Computed values

pseudomorphic Si0.5Ge0.5 on Si(001), Si atom (bonded to 2 Si at 2.38 Å and 1 Ge at 2.56 Å; 2.0 Å from the defect's centre; 0.7 Å into the Si from the interface) at a Si vacancy (charge -1; spin moment 1 μB; 0.7 Å into the Si0.5Ge0.5 from the interface) in a stack / HSE06 hybrid DFT (remark: one small model of the interface) / ground-state Si partial charge from intrinsic atomic orbitals 0.05 e
Si3N4/Si(001) stack, Si atom (bonded to 4 N at 1.69 to 1.79 Å; 2.8 Å from the defect's centre; 3.1 Å into the amorphous Si3N4 from the interface) at interstitial H (charge +1; 4.2 Å into the amorphous Si3N4 from the interface) in a stack / HSE06 hybrid DFT (remark: one small model of the interface) / ground-state Si partial charge from intrinsic atomic orbitals 1.47 e